Simulation summary

hexagonal Co<sub>7</sub>Si<sub>4</sub> [P-6m2, #187] (ferromagnetic order) was studied in GGA-PBE, where its lattice parameter along the a axis equals 3.846 Å, its unit-cell parameter c equals 9.730 Å, its ρ equals 6.993 g/cm³ and its mean nearest-neighbour distance equals 2.290 Å.

tetragonal ZrO<sub>2</sub> [P4<sub>2</sub>/nmc, #137] (-3.6% (110) biaxial strain, out-of-plane dimension fixed) was studied in revPBE, where its effective mass of electrons equals 0.76 m_0.

Within GGA-PBE, orthorhombic Hg<sub>3</sub>CdSTe<sub>3</sub> [Pmm2, #25] (+2.25% axial strain along [100] at fixed cross-section) is found to have a lowest zone-center optical phonon frequency (negative if imaginary) of 11.03 cm^-1.

tetragonal IrNi<sub>3</sub>Ge<sub>2</sub>Si<sub>2</sub> [I4mm, #107] ([110] axis strained uniaxially by -3%) was studied in GGA-PBE, where its lattice parameter along the a axis equals 4.622 Å, its unit-cell parameter c equals 9.829 Å, its ρ equals 9.024 g/cm³, its mean nearest-neighbour distance equals 2.432 Å, its minimum first-shell distance around Si equals 2.448 Å and its longest Si–X distance (X = first-shell neighbor) equals 2.467 Å.

hexagonal SnCdTi<sub>4</sub>C<sub>2</sub> [P-6m2, #187] (+2.4% (0001) biaxial strain, out-of-plane dimension fixed) was studied in GGA-PBE, where its density of states N(E) averaged over approximately E<sub>F</sub> ± 0.2 eV equals 0.424 states/eV per atom.

Within MACE-MPA-0 (machine-learned potential), monoclinic Mo<sub>3</sub>HfN<sub>4</sub> [C2/m, #12] ([100] axis strained uniaxially by +2.4%) is found to have a strain energy of 7.634 meV per atom and a uniaxial stress (tension positive) of 9.347 GPa.

Within r²SCAN, AgCu5Sn6 [P-3m1] is found to have a ρ of 8.127 g/cm³, a mean nearest-neighbour distance of 2.617 Å, a lattice parameter along the a axis of 4.172 Å, a unit-cell parameter c of 15.42 Å and an average distance from the Ag site to its 8 nearest neighbors of 2.821 Å.

Sr2LuVO6 [Fm-3m] was studied in PBE+U, where its E<sub>form</sub> equals -3.2 eV/atom.

Within GGA-PBE, monoclinic Zn<sub>2</sub>CdMgO<sub>4</sub> [Pm, #6] ([010] axis strained uniaxially by +3.6%) is found to have a strain energy of 5.083 meV per atom and a uniaxial stress (tension positive) of 3.482 GPa.

rhombohedral WCa<sub>3</sub>O<sub>6</sub> [R-3, #148] was studied in r²SCAN, where its lattice parameter along the a axis equals 9.389 Å, its unit-cell parameter c equals 11.00 Å, its ρ equals 4.745 g/cm³ and its mean nearest-neighbour distance equals 2.046 Å.

Within GGA-PBEsol, rhombohedral ScInN<sub>2</sub> [R3m, #160] (in the unit cell of InAlN<sub>2</sub>) (remark: without LO-TO splitting) is found to have a highest optical phonon frequency at Γ of 704 cm^-1.

AlBiFe2O6 [R3] was studied in GGA-PBEsol, where its effective mass of electrons equals 1.64 m_0.

Within GFN1-xTB (tight binding), Mo3WSe8 [Imm2] (remark: doubtful: it relaxed to a cell whose proportions differ from the given one's by over 8%) is found to have a computed minimum direct band gap of 1.236 eV.

tetragonal Ru<sub>2</sub>LaP<sub>2</sub> [I4/mmm, #139] ((110)-plane biaxial strain: +2.4%) was studied in r²SCAN, where its strain along the (110) plane normal equals -0.925 %.

tetragonal NbTaSe<sub>5</sub> [I4mm, #107] was studied in RPBE, where its computed energy gap equals 0.0 eV.

Within revPBE, HfMoN2 [P-6m2] (on the lattice of HfZrN2) (remark: doubtful) is found to have an average v<sub>F</sub> of 3.143 10⁵ m/s.

orthorhombic NbBiSr<sub>2</sub>O<sub>6</sub> [Amm2, #38] was studied in GGA-PBEsol, where its computed minimum direct band gap equals 3.383 eV.

ideal β-cristobalite SiO<sub>2</sub> (+2.4% axial strain along [111] at fixed cross-section) was studied in DFT-LDA, where its strain energy equals 7.468 meV per atom and its uniaxial stress (tension positive) equals 5.790 GPa.

monoclinic GeSiO<sub>4</sub> [Cc, #9] was studied in r²SCAN, where its computed energy gap equals 4.8 eV.

Within GGA-PBE, tetragonal ZrHfSi<sub>2</sub>S<sub>8</sub> [I-4m2, #119] is found to have an E<sub>form</sub> of -1.0 eV/atom.

Within HSE, orthorhombic Na<sub>2</sub>Ge<sub>2</sub>Se<sub>5</sub> [Cmcm, #63] ([010] axis strained uniaxially by -2.4%) is found to have a computed energy gap of 2.6 eV.

Within r²SCAN, In3PAs2 [C222] is found to have an effective mass of electrons of 0.03 m_0.

Within GGA-PBEsol, rhombohedral AlSc<sub>4</sub>N<sub>5</sub> [R-3m, #166] (applied [11-20]–[0001] shear of +5.4%) is found to have a mean nearest-neighbour distance of 2.136 Å, a minimum first-shell distance around N of 2.046 Å and a longest N–X distance (X = first-shell neighbor) of 2.264 Å.

Within PET-OMat-S (machine-learned potential), cubic TiC [Fm-3m, #225] (in the unit cell of HfC) is found to have a Hill-averaged shear modulus G<sub>H</sub> of 92.41 GPa, an isotropic Young's modulus in the Voigt–Reuss–Hill (VRH) scheme of 208.8 GPa, a C11 of 160.5 GPa, a C12 of 60.81 GPa, a C44 of 139.6 GPa and a Poisson's ratio (Hill) of 0.130. As measured, unstrained TiC (cubic, Fm-3m) has a Young's modulus of 448 GPa. As measured, unstrained TiC (face centered cubic, Fm-3m) has a shear modulus of 186 GPa. As measured, unstrained TiC (phase not stated) has a Poisson's ratio of 0.19 (near-stoichiometric).